When TiNiCuSi₂ [I-4m2, tetragonal] is calculated with r2SCAN, the heat of formation is -0.50 eV/atom.
We ran r2SCANh on Cs₂KRbCa₄Sb₄ [I4mm, tetragonal] (ε_[100] = -1.5%, uniaxial) and found that its theoretical band-gap energy is 2.37 eV.
When HfPdZn₄ [P4/mmm, tetragonal] is calculated with PET-MAD-S 1.6 (machine-learned potential), the C44 is 71.40 GPa and the Poisson's ratio νH in the Hill approximation is 0.333.
We ran LDA on Sc₂Pd₃Sn₂ [R3m, rhombohedral] and found that its density of states within about 0.2 eV of the Fermi energy is 0.672 states/eV per atom.
When Sc4Co [I4/m] (+1% biaxial strain in the (100) plane) is calculated with MACE-MPA-0 (machine-learned potential) (remark: without LO-TO splitting), the ω_max(Γ) is 203 cm^-1.
We ran N12-SX on K₂HfH₆ [P-62m, hexagonal] (+1% isotropic strain within the (0001) plane) and found that its theoretical band-gap energy is 5.00 eV.
When potassium lutetium sulfide (KLuS₂) [R-3m, rhombohedral] is calculated with WC, the heat of formation is -2.01 eV/atom.
When TaWN₂ [P-6, hexagonal] is calculated with MS0, the heat of formation is -0.55 eV/atom.
When Sc₂TiRh₃ [P4/mmm, tetragonal] is calculated with HSE06 (remark: doubtful: it includes the strain energy of another functional's geometry), the heat of formation is -1.13 eV/atom.
When gallium antimonide (GaSb) [P4₂/mnm, tetragonal] is calculated with MACE-MPA-0+D3(BJ) (machine-learned potential), the volume is 30.6 A^3/atom.
When Hf₆PtAl₂ [P-62m, hexagonal] (-3% isotropic strain within the (11-20) plane) is calculated with PBEsol, the density of states within about 0.2 eV of the Fermi energy is 0.834 states/eV per atom, the strain energy Es is 26.11 meV/atom and the direction-averaged in-plane stress σip (positive for tension) is -7.277 GPa.
We ran HSE06 on In2Ga2AsP2Sb [P2] (at 2 GPa) and found that its theoretical lowest direct band-gap energy E_dir is 0.707 eV.
When InGa₂P₂As [I-4m2, tetragonal] (at a pressure of 6 GPa) is calculated with GFN1-xTB (tight binding), the volume is 22.0 A^3/atom.
When Ti₂PtPdSi₂ [Pmn2₁, orthorhombic] is calculated with LAK, the theoretical band-gap energy is 0.00 eV.
When LiAgIn2S4 [I-4] is calculated with LDA (remark: doubtful: it includes the strain energy of another functional's geometry), the heat of formation is -0.75 eV/atom.
We ran HISS on AgCuCdSnSeS₃ [P1, triclinic] and found that its theoretical lowest direct band-gap energy E_dir is 1.686 eV.
We ran HSE06 on Ba₄SSe₃ [R-3m, rhombohedral] and found that its theoretical lowest direct band-gap energy E_dir is 3.076 eV and its orientationally averaged effective hole mass (harmonic average) is 0.529 mₑ.
When Nb₄CN₃ [Pmm2, orthorhombic] is calculated with LAK, the density of states within about 0.2 eV of the Fermi energy is 0.428 states/eV per atom.
We ran PET-OMat-S (machine-learned potential) on InBiO₄ [C2/c, monoclinic] and found that its Voigt–Reuss–Hill shear modulus is 45.49 GPa, its E_Hill is 120.6 GPa, its Poisson's ratio νH in the Hill approximation is 0.325, its vL (polycrystal) is 4.651 km/s, its transverse wave speed cT in a polycrystalline solid is 2.367 km/s and its Debye temperature ΘD from the average sound velocity is 334.0 K.
When Bi₂SSeTe [P2₁/m, monoclinic] is calculated with r2SCAN+D3(BJ), the electron effective mass m* is 0.17 mₑ.
When calcium diazenide (CaN₂) [I4/mmm, tetragonal] is calculated with MS-B86bl, the density of states within about 0.2 eV of the Fermi energy is 0.458 states/eV per atom and the mean magnitude of the group velocity on the Fermi surface is 5.257 10⁵ m/s.
When Rb₂InSbTe₄ [P2/m, monoclinic] is calculated with optB88-vdW (remark: doubtful: the gap is so narrow that the bands may be inverted), the electron effective mass m* is 0.14 mₑ.
We ran LDA on Al₃N₂As [P3m1, trigonal] and found that its volume is 13.3 A^3/atom.
Measurements on TiB (Pnma) find a band gap of 0 eV (a metal, no gap). We ran HSE06 on TiB [P21/m] and found that its theoretical band-gap energy is 0.00 eV.